Simulation summary

According to at 0 K, r²SCAN, Cu₂CdTiS₄ in Pc, No. 7 has a largest clamped electro-optic coefficient of 5.70 pm/V, a clamped (n³r)_max of 172.8 pm/V and a maximum clamped n³r/ε (ε along the applied field) of 12.85 pm/V.
At the at 0 K, r²SCAN level, KNaTa₂Si₄O₁₄ in Pc, No. 7 shows a largest clamped electro-optic coefficient of 30.97 pm/V, a clamped (n³r)_max of 176.0 pm/V and a maximum clamped n³r/ε (ε along the applied field) of 11.03 pm/V.
According to at 0 K, r²SCAN+rVV10, BaSr2CaSnSeS4 in P1 has a largest clamped electro-optic coefficient of 8.24 pm/V, a clamped (n³r)_max of 113.2 pm/V and a maximum clamped n³r/ε (ε along the applied field) of 8.48 pm/V.
According to at 0 K, r²SCAN, Ag2Cd2GaAsSe6 in Cm has a largest clamped electro-optic coefficient of 12.09 pm/V, a largest product of refractive index cubed and clamped Pockels coefficient of 265.4 pm/V and a constant-strain n³r normalised by the permittivity along the field for the most favourable direction of 22.53 pm/V.
At the at 0 K, r²SCAN+rVV10 level, InSnI₃ in R3c, No. 161 shows a largest clamped electro-optic coefficient of 46.66 pm/V, a largest product of refractive index cubed and clamped Pockels coefficient of 889.0 pm/V and a constant-strain n³r normalised by the permittivity along the field for the most favourable direction of 12.84 pm/V.
At the at 0 K, r²SCAN level, YCuSeS in P3m1, No. 156 shows a largest clamped electro-optic coefficient of 4.63 pm/V, a clamped (n³r)_max of 108.6 pm/V and a maximum clamped n³r/ε (ε along the applied field) of 6.99 pm/V.
At the at 0 K, r²SCAN level, Zn₂HfTiN₄ in Pc, No. 7 shows a largest clamped electro-optic coefficient of 3.42 pm/V, a maximum clamped n³r/ε (ε along the applied field) of 4.33 pm/V and a clamped (n³r)_max of 63.6 pm/V.
According to at 0 K, r²SCAN, NaBa₂InTe₃ in R3m, No. 160 has a largest clamped electro-optic coefficient of 8.60 pm/V, a largest product of refractive index cubed and clamped Pockels coefficient of 131.0 pm/V and a maximum clamped n³r/ε (ε along the applied field) of 10.51 pm/V.